We ran HSE06 on V_O defect in the interface region of a-HfO2 on a-In2O3 (2.6 Å into the amorphous In2O3 from interface 2, site bonded to 4 In, E_F at the VBM of amorphous In2O3, vs. O2 molecules) (remark: one site in one model; not converged with the cell's size; a lower structure may be missing; not checked against measurements) and found that its E_f (q = +2) is -3.44 eV.